DFT results

At the strained cells' stresses (r2SCAN) level, Zn3Ga2Se6 in R3, No. 146 shows a longitudinal modulus used as AMSET input of 81 GPa.
According to strained cells' stresses (r2SCAN+rVV10), HfGeTe4 in Cmc21 (temperature: 600, bands: hse06, carriers: holes, doping: 19) has a longitudinal modulus used as AMSET input of 57 GPa.
According to strained cells' stresses (r2SCAN+rVV10), LiSrN in P42/mmc, No. 131 (temperature: 300, bands: hse06, carriers: holes, doping: 19) has a longitudinal modulus used as AMSET input of 98 GPa.
At the DFT-r2SCAN level, CsScPb in P4/nmm (temperature: 300, carriers: electrons, doping: 19) shows a longitudinal modulus used as AMSET input of 33 GPa.
At the strained cells' stresses (r2SCAN+rVV10) level, Bi2GeTe4 in R-3m, No. 166 (temperature: 600, bands: hse06, carriers: holes, doping: 19) shows a longitudinal modulus used as AMSET input of 62 GPa.
At the strained cells' stresses (r2SCAN) level, CsCuO2 in Cmcm, No. 63 shows a longitudinal modulus used as AMSET input of 52 GPa.
According to strained cells' stresses (r2SCAN+rVV10), LuAgSe2 in P212121, No. 19 (temperature: 300, bands: hse06, carriers: electrons, doping: 19) has a longitudinal modulus used as AMSET input of 97 GPa.
At the strained cells' stresses (r2SCAN+rVV10) level, 2H-tin disulfide (temperature: 600, carriers: electrons, doping: 20) shows a longitudinal modulus used as AMSET input of 66 GPa.
At the strained cells' stresses (r2SCAN+rVV10) level, AuCl (gold(I) chloride) in Cmme, No. 67 (temperature: 300, carriers: holes, doping: 19) shows a longitudinal modulus used as AMSET input of 29 GPa.
According to strained cells' stresses (r2SCAN), GeP2 (germanium diphosphide) in Pmc21, No. 26 (temperature: 300, bands: hse06, carriers: holes, doping: 19) has a longitudinal modulus used as AMSET input of 41 GPa.
According to strained cells' stresses (r2SCAN), Ge2AsP3 in Pnma, No. 62 (temperature: 300, bands: hse06, carriers: holes, doping: 19) has a longitudinal modulus used as AMSET input of 45 GPa.
At the DFT-r2SCAN level, BaSrO2 in Pmmn, No. 59 (temperature: 300, carriers: holes, doping: 19) shows a longitudinal modulus used as AMSET input of 144 GPa.